formula, functional, "adsorption zero-point energy difference, adsorbed minus free state [eV]", adsorbate net charge from Bader charge analysis [e], adsorption-induced work function shift Δφ for a surface area of 1.16 nm² per adsorbate [eV], largest harmonic frequency of the adsorbed species [cm^-1]
CH₄ adsorbed on the (010) surface of ScSi with mixed Sc/Si termination (lattice parameters c < a < b), rev-vdW-DF2, 0.03, -0.07, -0.20, 3067